Simulation summary

Formula & Case & Theory & Remark & Result \\
\hline
non-crystalline In–Ga–Zn oxide with [In]:[Ga]:[Zn] = 1:3:6 & O atom (bonded to 1 In and 2 Zn; to 1 In and 3 Zn without the defect; 1.82 Å from the defect) at an O vacancy (charge +2; the missing O was bonded to 1 In and 2 Zn; nearest metals In at 2.1 Å, Zn at 2.3 Å, Zn at 3.0 Å, Ga at 3.3 Å and Zn at 3.4 Å) & HSE06 on r2SCAN geometries & such values missed their lab check; a learned potential made the glass & ¹⁷O NMR quadrupolar coupling parameter C_Q -4.94 MHz \\
amorphous indium-gallium oxide (2:1 In:Ga) & O atom (bonded to 2 In and 1 Ga at 1.81 to 2.20 Å), quenched structure 2, no defects & HSE06 on r2SCAN geometries & such values missed their lab check; a learned potential made the glass & ¹⁷O NMR quadrupolar coupling parameter C_Q -4.02 MHz \\
the gas-phase reaction BHCl2 → BHCl + Cl & - & a collision-limit estimate on r2SCAN-D4//PBE0-D3(BJ) & not checked against measurements & common logarithm of an upper bound on the high-pressure-limit rate constant in s⁻¹ at 200 °C -37.9; common logarithm of an upper bound on the high-pressure-limit rate constant in s⁻¹ at 300 °C -28.3; common logarithm of an upper bound on the high-pressure-limit rate constant in s⁻¹ at 400 °C -21.6 \\
polar orthorhombic (Pca21) Hf$_{0.5}$Zr$_{0.5}$O$_{2}$ with Si on 6.25% of the cation sites & (111) film, -2% biaxial strain, Hf$_{15}$Zr$_{15}$Si$_{2}$O$_{64}$ SQS cell, homogeneous polarization switching with polar and spacer layers interchanged & LDA & the same calculation in r2SCAN+rVV10 missed its lab check; real films switch at far lower fields & ideal coercive field from the steepest point of the switching energy profile, forward 9.9 MV/cm; ideal coercive field from the steepest point of the switching energy profile, backward 8.4 MV/cm \\